Calculations on tetragonal (P42/nmc) ZrO2 with Mg on 3.12% of the cation sites, compensating vacancies on 1.56% of the O sites and uncompensated vacancies on 3.12% of the O sites (stress-free, one quasi-random Zr31MgO61 cell) with r2SCAN+rVV10 (remark: not checked against measurements) yield a Hill average of the bulk modulus, K$_H$ of 184 GPa and a G$_{VRH}$ of 65 GPa.

With r2SCAN+rVV10, we obtain for (Mg, W) co-doped monoclinic ZrO$_2$ (P21/c) with 6.25% Mg and 6.25% W on the cation sites (fully relaxed Zr$_{28}$Mg$_2$W$_2$O$_{64}$ supercell, one special quasi-random structure) (remark: not checked against measurements) a Hill average of the bulk modulus, K$_H$ of 162 GPa and a G$_{VRH}$ of 86 GPa.

Calculations on Hf$_{0.5}$Zr$_{0.5}$O$_2$ in the monoclinic P21/c phase, Al substituting on 6.25% of cation sites and H on 3.12% of anion sites (fully relaxed Hf$_{15}$Zr$_{15}$Al$_2$O$_{62}$H$_2$ supercell, one special quasi-random structure) with r2SCAN+rVV10 (remark: not checked against measurements) yield a Hill average of the bulk modulus, K$_H$ of 192 GPa and a G$_{VRH}$ of 93 GPa.

With DFT-HSE06, we obtain for polar orthorhombic (Pca21) Hf$_{0.5}$Zr$_{0.5}$O$_2$ with Ba on 6.25% of the cation sites and W on 6.25% of the cation sites (fully relaxed Hf$_{14}$Zr$_{14}$Ba$_2$W$_2$O$_{64}$ supercell, one special quasi-random structure) (remark: not checked against measurements; uncertain, as one strain is very soft) a Hill average of the bulk modulus, K$_H$ of 130 GPa and a G$_{VRH}$ of 72 GPa.

Calculations on (Ge, Ce) co-doped monoclinic Hf$_{0.5}$Zr$_{0.5}$O$_2$ (P21/c) with 3.12% Ge and 3.12% Ce on the cation sites (fully relaxed Hf$_{15}$Zr$_{15}$GeCeO$_{64}$ supercell, one special quasi-random structure) with r2SCAN+rVV10 (remark: not checked against measurements) yield a Hill average of the bulk modulus, K$_H$ of 198 GPa and a G$_{VRH}$ of 87 GPa.

Calculations on ZrO$_2$ in the tetragonal P42/nmc structure with Na replacing 6.25% of the cations, charge-balanced by vacancies on 4.69% of the O sites (fully relaxed Zr$_{30}$Na$_2$O$_{61}$ supercell, one special quasi-random structure) with r2SCAN+rVV10 (remark: not checked against measurements) yield a Hill average of the bulk modulus, K$_H$ of 177 GPa and a G$_{VRH}$ of 71 GPa.

With DFT (LDA), we obtain for Ho-substituted polar orthorhombic HfO$_2$ with Ho on 6.25% of cation sites and 1.56% of the O sites vacant to compensate it (fully relaxed Hf$_{30}$Ho$_2$O$_{63}$ supercell, one special quasi-random structure) (remark: not checked against measurements) a Hill average of the bulk modulus, K$_H$ of 230 GPa and a G$_{VRH}$ of 110 GPa.

Calculations on polar orthorhombic (Pca21) HfO2 with Y on 3.12% of the cation sites and H on 1.56% of the anion sites (stress-free, one quasi-random Hf31YO63H cell) with DFT-r2SCAN (remark: not checked against measurements) yield a Hill average of the bulk modulus, K$_H$ of 219 GPa and a G$_{VRH}$ of 115 GPa.